Computed values

Task: estimate the TASK result for an O vacancy with added S near the interface of amorphous La2O3 on amorphous SiO2 (1.8 Å into the amorphous La2O3 from interface 1) (remark: one site in one model; the glass itself may hold the carrier; the defect moves or rebonds away from this site; includes a wider rearrangement of the stack; its depth differs with its charge; a broken-symmetry spin state; the same calculation in HSE06 missed its lab check).
Answer: thermodynamic transition level ε(0/-2) relative to the valence band maximum of amorphous La2O3 4.51 eV